Q: What does HSE06 on r2SCAN geometries give for an O atom (bonded to 4 Zn at 1.84 to 2.08 Å) in InGaZnO4 in a low-density amorphous state at 4.75 g/cm³ (defect-free, melt-quenched sample 3) (remark: such values missed their lab check; a learned potential made the glass)?
A: The electric quadrupole coupling constant C_Q of the O-17 nucleus is 2.44 MHz.